## VN in P-6m2, diffusion of interstitial Cl, in its equilibrium configuration Cl kicks out a host N atom and occupies its site
r2SCAN results
remark: not checked against measurements; the lowest interstitial has a host atom off its site, which may take a high barrier to reach; in the undisturbed crystal it would dissolve less, bind to vacancies much more strongly and perhaps move faster; the small cell strains the interstitial, raising its energy; the small cell strains the saddle, raising its energy; a lower path may have been missed
migration energy Em along [001] excluding zero-point energy: 5.07 eV
energy barrier to diffusion along [001] with zero-point correction: 5.07 eV